Computed values

## cleavage of the Y–O bond by HCl in water for the YCl2(H2O)-OY(OH)2(H2O) cluster model of Y2O3, via initial addition of the incoming ligand to the metal, 1 M etchant as a preformed complex, 3 added explicit waters
ωB97M-V/C-PCM//B3LYP-D4 results
remark: this method missed its lab check; includes the metal's uptake of water; the metal may hold too few waters; forms with a further bridge, which can be much lower, were left out
ΔG of the intermediate vs. separated reactants (bond intact, new ligand other than H2O on the metal, 25 °C): -214.1 kJ mol⁻¹
Gibbs free energy of TS2 (Y–O bond cleavage) relative to the separated reactants at 25 °C: -172.2 kJ mol⁻¹
ΔG(separated reactants → product complex) at 25 °C: -166.9 kJ mol⁻¹